| Compound | Space group | System | Theory | Remark | Result |
|---|---|---|---|---|---|
| C on Hf's site near the interface of monoclinic HfO2(001) on amorphous SiO2 | - | distance from interface 2 into m-HfO2: 0.4 Å, site bonded to 7 oxygen atoms | TASK | one site in one model; includes a wider rearrangement of the stack; involves a charge at which the stack's own anions bond to each other; the same calculation in HSE06 missed its lab check | trap level Et(+2/0) above EV of monoclinic HfO2 0.43 eV |
| clean Cu2O(111) | - | C atom (bonded to O and 2 C) of intact adsorbed hexafluoroacetylacetone (enol), θ = 0.81 nm⁻² | PBEsol ΔSCF on r2SCAN+rVV10 geometries | not checked against measurements; another termination may be more stable; the surface is metastable, as it has a lower form; includes a rearrangement of the slab; at best metastable, as a reacted form is lower; less sure, as electrons probably drifted into a level that the hole pulls down | C 1s core-electron binding energy (CEBE) shift relative to C attached to O and 2 C in hexafluoroacetylacetone vapor, with heavy neighbors 1.31, 1.36 and 1.52 Å away -2.81 eV |
| the reaction Ru(CH3)Cl3* + H* → RuCl3* + CH4* on Al/Ru-terminated RuAl(110) | - | - | harmonic transition-state theory on optB88-vdW//rev-vdW-DF2 | the same calculation in rev-vdW-DF2 missed its lab check on barriers; the saddle is only one stage's, and another may be higher; DFT didn't follow the whole path | 200 °C forward rate constant per site at unit coverages, log10(k/s⁻¹) 3.8; 300 °C forward rate constant per site at unit coverages, log10(k/s⁻¹) 5.5; 400 °C forward rate constant per site at unit coverages, log10(k/s⁻¹) 6.8; log10 of the reverse rate coefficient in s⁻¹ per surface site at 300 °C, for unit coverages of the reacting species 8.4 |
| hexagonal ruthenium metal (Ru) | P63/mmc | Si_Ru-O_i pair, 96-atom host supercell, defects separated by 1.67 Å, no host atom adjacent to both, 3 ruthenium atoms next to the oxygen | DFT-r2SCAN | - | relaxation volume change ΔV_rel on pairing -2.3 Å^3; largest shift in position of any host atom 0.16 Å; QTAIM atomic charge q(Si) 1.23 e; shortest Si-Ru interatomic distance 2.36 Å; offset Δr(Si) from the lattice site 0.46 Å; QTAIM atomic charge q(O) -1.27 e |